Computed values

| crystal | space group | method | polycrystalline transverse sound velocity [km s⁻¹] | elastic-constant Debye temperature TD [K] |
|---|---|---|---|---|
| YScSeS | Pm | MACE-MPA-0 (machine-learned potential) | 3.241 | 386.2 |
| B2CoPt | Amm2 | PBEsol | 2.592 | 416.7 |
| Br3ClF4Rb2Sc2 | I4mm | PET-MAD-S 1.6 (machine-learned potential) | 2.567 | 291.6 |
| FLaO2Pb | P2_1/m | r2SCAN | 1.789 | 219.6 |
| Ag6CaMg3Sc2 | I4mm | PET-OMAD-S (machine-learned potential) | 1.886 | 234.9 |
| AsCd2Ge2P3 | C2 | PET-MAD-S 1.6 (machine-learned potential) | 2.623 | 305.8 |
| Li2MgSnSe3S | P1 | PBEsol | 1.881 | 216.3 |
| Br2CaCl2Li2 | Cmmm | PBEsol | 1.790 | 209.4 |